DFT results

crystal  space group  theory  remark  magnetic moment [μB/atom]
Ba₄AuSi₃  No. 25  r2SCAN  -  0.00
Ca₂Zn₅Si  No. 63  r2SCAN  -  0.00
Ba6Sc2Ga4O15  Cc  r2SCAN  -  0.00
Sr₂CdO₃  No. 63  HSE06  -  0.00
Sr₄Pd₃Zn  No. 25  r2SCAN+rVV10  -  0.00
CuAl₈Si₇O₂₈  No. 1  r2SCAN  the magnetic order is undecided  0.07
Li₆Si  No. 166  r2SCAN  -  0.00
V₂O₃  No. 15  r2SCAN+U+rVV10  the magnetic order is undecided  0.00